Simulation summary

Task: estimate the r2SCAN+rVV10 result for TiTeS (P3m1, #156).
Answer: E<sub>surf</sub> for the lowest-energy termination of the most easily formed face 0.71 J/m2

Task: estimate the r2SCAN+rVV10 result for CoYGe (Pnma, #62).
Answer: E<sub>surf</sub> for the lowest-energy termination of the most easily formed face 1.33 J/m2

Q: What does r²SCAN give for Heusler SnPd<sub>2</sub>Sc?
A: The E<sub>surf</sub> for the lowest-energy termination of the most easily formed face is 1.07 J/m2.

Task: estimate the r²SCAN result for Al<sub>3</sub>Mn (Cmcm, #63).
Answer: E<sub>surf</sub> for the lowest-energy termination of the most easily formed face 1.31 J/m2 and Φ (lowest-energy face, lowest-energy termination) 4.07 eV

Q: What does r²SCAN give for Sc5GeTe4 (I4/m)?
A: The E<sub>surf</sub> for the lowest-energy termination of the most easily formed face is 0.44 J/m2.

Q: What does r²SCAN give for ZrNbC2 (R-3m)?
A: The E<sub>surf</sub> for the lowest-energy termination of the most easily formed face is 1.61 J/m2 and the Φ (lowest-energy face, lowest-energy termination) is 3.46 eV.

Task: estimate the r²SCAN result for Zr<sub>3</sub>ON (R-3, #148).
Answer: E<sub>surf</sub> for the lowest-energy termination of the most easily formed face 1.51 J/m2 and Φ (lowest-energy face, lowest-energy termination) 4.01 eV

Task: estimate the r²SCAN result for Ga<sub>5</sub>Rh<sub>2</sub>Sc<sub>5</sub> (Immm, #71).
Answer: E<sub>surf</sub> for the lowest-energy termination of the most easily formed face 1.37 J/m2

Q: What does r²SCAN give for ordered Hf<sub>0.5</sub>Zr<sub>0.5</sub> (P-6m2, #187)?
A: The E<sub>surf</sub> for the lowest-energy termination of the most easily formed face is 1.77 J/m2 and the Φ (lowest-energy face, lowest-energy termination) is 4.36 eV.

Task: estimate the r²SCAN result for Pd<sub>2</sub>NiTe<sub>2</sub> (Ibam, #72).
Answer: E<sub>surf</sub> for the lowest-energy termination of the most easily formed face 0.19 J/m2 and Φ (lowest-energy face, lowest-energy termination) 4.61 eV

Q: What does r²SCAN give for TiCoNi2 (Amm2)?
A: The E<sub>surf</sub> for the lowest-energy termination of the most easily formed face is 2.25 J/m2 and the Φ (lowest-energy face, lowest-energy termination) is 4.84 eV.

Q: What does r²SCAN give for GaNi<sub>2</sub>Lu<sub>2</sub>Ge<sub>3</sub> (Immm, #71)?
A: The E<sub>surf</sub> for the lowest-energy termination of the most easily formed face is 1.15 J/m2 and the Φ (lowest-energy face, lowest-energy termination) is 4.37 eV.

Q: What does r²SCAN give for Hf5MnRu4 (P4/mmm)?
A: The E<sub>surf</sub> for the lowest-energy termination of the most easily formed face is 2.15 J/m2.

Task: estimate the r²SCAN result for Nb<sub>3</sub>Ge<sub>2</sub> (P4/mbm, #127).
Answer: E<sub>surf</sub> for the lowest-energy termination of the most easily formed face 1.24 J/m2 and Φ (lowest-energy face, lowest-energy termination) 4.75 eV

Task: estimate the r2SCAN+rVV10 result for BeZnSn2As4 (I-4).
Answer: E<sub>surf</sub> for the lowest-energy termination of the most easily formed face 0.82 J/m2

Q: What does r²SCAN give for orthorhombic NiGe (Pnma)?
A: The E<sub>surf</sub> for the lowest-energy termination of the most easily formed face is 1.24 J/m2.

Q: What does r²SCAN give for Sc5Sn3 (P63/mcm)?
A: The E<sub>surf</sub> for the lowest-energy termination of the most easily formed face is 1.05 J/m2.

Q: What does r²SCAN give for In<sub>5</sub>CaO<sub>8</sub> (R-3m, #166)?
A: The E<sub>surf</sub> for the lowest-energy termination of the most easily formed face is 0.56 J/m2.

Q: What does r²SCAN give for GaY<sub>3</sub>N (Pm-3m, #221)?
A: The E<sub>surf</sub> for the lowest-energy termination of the most easily formed face is 0.98 J/m2 and the Φ (lowest-energy face, lowest-energy termination) is 2.89 eV.

Q: What does r²SCAN give for ZrHfAs (Pnma, #62)?
A: The E<sub>surf</sub> for the lowest-energy termination of the most easily formed face is 1.54 J/m2 and the Φ (lowest-energy face, lowest-energy termination) is 3.94 eV.

Q: What does LDA give for BiGdSr (I4/mmm, #139)?
A: The E<sub>surf</sub> for the lowest-energy termination of the most easily formed face is 0.42 J/m2 and the Φ (lowest-energy face, lowest-energy termination) is 2.32 eV.

Q: What does r²SCAN give for Sr2Ca2Al15 (R-3m)?
A: The E<sub>surf</sub> for the lowest-energy termination of the most easily formed face is 0.56 J/m2.

Task: estimate the r²SCAN result for GaCu<sub>2</sub>Y<sub>3</sub> (Cmcm, #63).
Answer: E<sub>surf</sub> for the lowest-energy termination of the most easily formed face 0.91 J/m2 and Φ (lowest-energy face, lowest-energy termination) 3.09 eV

Q: What does r²SCAN give for Ag<sub>3</sub>RhMg<sub>4</sub> (P4/mmm, #123)?
A: The E<sub>surf</sub> for the lowest-energy termination of the most easily formed face is 0.64 J/m2 and the Φ (lowest-energy face, lowest-energy termination) is 3.03 eV.